First-principles data

Formula, Case, Functional, Remark, Binding energy Eb of the silicon 2p3/2 level with respect to the vacuum level of the surface without adsorbates (calibrated to one measured line) [eV]
bare monoclinic HfO2(001), "Si atom (bonded to N and 3 C; Si-N 1.72 Å, Si-C 1.85 to 1.93 Å) of intact adsorbed SiMe3(NHSiMe3), coverage 0.95 per nm²", PBEsol ΔSCF on r²SCAN+rVV10 geometries, "its lab check passed, but had no case like this; the surface is metastable, as it has a lower form; at best metastable, as a reacted form is lower; a bond of the surface opens", 106.22